{"formula": "Si (silicon)", "case": "Ag at a substitutional site complexed with interstitial H, charge -1, Cs symmetry, local vibrational mode: the highest of 2, mainly a stretch of Si-H", "xc": "RPBE at r2SCAN's lattice", "remark": "rough, as the stretch pulls hard on its neighbours", "harmonic wavenumber (64-site cell, one k-point) [cm-1]": 1695}
{"formula": "amorphous SiO₂ surface model (OH coverage = 4.1 nm⁻²)", "case": "band of the O-H stretch of OH bonded to Si (2 modes per cell) at the reacting site before the step O-H* + SiH2I2 → O-SiH2I* + HI, computational cell 1.5 nm² in area", "xc": "DFT-PBEsol", "remark": "such values missed their lab check in r2SCAN+rVV10; one small patch, and a learned potential made the glass", "harmonic wavenumber (intensity-weighted mean) [cm-1]": 3742}
{"formula": "β-Si₃N₄(0001) with 6.0 NH₂/nm² and 6.0 NH/nm²", "case": "band of the bend of NH bonded to two Si (the higher in wavenumber of 2 such; 2 modes per cell) at the reacting site before the step N-H* + MoCl5 → N-MoCl4* + HCl, computational cell 1.5 nm² in area", "xc": "DFT-PBEsol", "remark": "such values missed their lab check in r2SCAN+rVV10", "harmonic wavenumber (intensity-weighted mean) [cm-1]": 1190}
{"formula": "hydroxylated monoclinic HfO2(-111), with 2.3 terminal OH and 2.3 bridging OH per nm²", "case": "band of the O-H stretch of OH bonded to two Hf (one mode per cell) at the reacting site after the step O-H* + SiMe3(NMe2) → O-SiMe3* + HNMe2, 1.3 nm² cell", "xc": "rev-vdW-DF2", "remark": "such values missed their lab check in r2SCAN+rVV10; the product may have lower forms", "harmonic wavenumber [cm-1]": 3614}